Simulation summary

TASK run on N vacancy near the Si₃N₄/polar-Al₀.₂₅Ga₀.₇₅N interfaces, 5.3 Å into the amorphous Si3N4 from interface 2, the N face, (000-1), of Al0.25Ga0.75N against Si3N4, at a site bonded to 3 Si (remark: one site in one model; one charge is only metastable; includes a wider rearrangement of the stack; a lower state of another sort isn't counted; the same calculation in HSE06 missed its lab check) finished: (+1/0) charge transition level above the VBM of Al₀.₂₅Ga₀.₇₅N = 3.99 eV